Computed values

We ran rev-vdW-DF2 on the reaction Ir(CH2CHCHCH2)(Cp)* → Ir(cyclo[CCHCHCHCH])(CH2CHCHCH2)* + H* on Ir(111) precovered with 5.6 NH per nm² (surface cell area 1.61 nm²) (remark: the layer has a lower arrangement that the search missed; counts from the reactant's rearranged layer; the top may be too high, as its layer is in a higher form than the reactant's; the search may have missed a lower arrangement of the layer) and found that its transition-state C–H bond length for the bond being broken is 1.42 angstrom, its imaginary frequency of the transition state (magnitude, rigid slab) is 544 cm-1, its total net Bader charge of the adsorbed species in the TS geometry is -0.09 e and its ΔE_ZPE‡ for the forward reaction is -0.18 eV.